Computed values

r2SCAN gives molybdenum disilicide [#180] (C40 phase, pure shear stress on the (0001) plane in the [-12-10] direction) (remark: treated as a metal, though r2SCAN gives it a small gap) a G (small strain) of 157 GPa. r2SCAN gives tungsten carbide [#187] (WC structure, sheared on the (11-20) plane in the [0001] direction, all other stresses zero) a G (small strain) of 318 GPa. r2SCAN predicts that Rh2Si [Pnma] (Co2Si-type structure, axes b < a < c, in shear on (010) along [001], other stresses relaxed) has a G (small strain) of 97 GPa. r2SCAN gives indium nitride [#186] (wurtzite-type, sheared along [1-100] on (0001) with the remaining stresses relaxed to zero) a G (small strain) of 51 GPa. r2SCAN predicts that ruthenium [#225] (under (001)[110] shear, all other stress components relaxed) has a G (small strain) of 256 GPa.